Compound  Symmetry  Functional  Calculated lowest direct bandgap [eV]  Calculated band gap in the presence of spin-orbit coupling [eV]  Calculated lowest direct energy gap with spin–orbit effects [eV]
CuScSnSe2S  Cmcm  HSE  2.10  1.58  2.08